Calculated properties

Q: What does HSE06 hybrid DFT give for Ta2NbIr [P42/mmc]?
A: The theoretical VBM–CBM gap is 0.0 eV.